Compound, Symmetry, Case, Theory, Remark, Result
C5H5FIN, P21/m, -, HSE06+D3, doubtful, directional harmonic mean hole mass ⟨1/mh*⟩⁻¹ 2.329 m_0
Cs2K2ZnBi2, R-3m, -, N12, -, formation energy per atom -0.22 eV/atom
La4Zn4Al3In, Pm, -2.25% uniaxial strain along [100], MGGAC, -, density of states N(E) averaged over approximately EF ± 0.4 eV 0.509 states/eV per atom
HfTaNb, P3m1, -, MS1, -, volume 18.9 Å^3/atom